Simulation summary

MS2 gives ordered AlP0.2As0.8 (I-4m2) a harmonic mean of the directional hole effective masses of 0.305 m_e.

rev-vdW-DF2 predicts that a 2D sheet of ordered GeS0.5Se0.5 (Pmc2_1) (3 layers) has a nearest-neighbor distance averaged over all atoms of 2.483 angstrom, a thickness t measured between outermost atomic centres of 13.32 angstrom and a mean layer spacing of 5.354 angstrom.

SevenNet-0 (machine-learned potential) gives the (001) facet of TiHf2C3 (I4/mmm) (13.5 Å film) a surface formation energy of 1.68 J/m2.

r2SCAN+D3(BJ) predicts that ordered Na1.5Li0.5CO3 (Cm) has an average electron effective mass of 0.66 m_e.

In the lab, bulk SnCdP2 (chalcopyrite, I-42d) shows a band gap of 1.17 eV (298 K, direct). optB88-vdW predicts that the (110) facet of SnCdP2 chalcopyrite (4.2 Å film) has a calculated Eg of 1.27 eV.

PBE predicts that ordered Ba0.5Ca0.5Ga2P2 (P-3m1) has a heat of formation of -0.66 eV/atom.

PBE+D3(BJ) gives a sheet of LaI3 (R-3) (2 layers) an energy of cleavage of 0.20 J/m2.

r2SCAN gives a (110) film of KCl (about 9 Å thick) an electron affinity of 0.92 eV.

PBEsol gives the (110) facet of CuPtHf2 (P4/mmm) (9.4 Å film) a DOS within ~0.2 eV of EF of 0.944 states/eV per atom.

HSE06@PBE gives neutral antisite Hf on the Sn sublattice (Hf_Sn) in SnHfO4 (Cmmm) (24-atom cell) a calculated largest Eg near the Fermi energy of 4.132 eV and a calculated HOMO-LUMO gap of 4.132 eV.

PBE0@PBE predicts that a 2D sheet of ordered MoS1.5Te0.5 (remark: doubtful) has an ionisation energy of 5.59 eV.

PBEsol predicts that a neutral Al vacancy (next to 1 Ir, 3 Mo and 6 Ru) in MoRu2Ir2Al4 (P3m1) (36-atom cell, from the pure elements) has a formation enthalpy of -0.47 eV.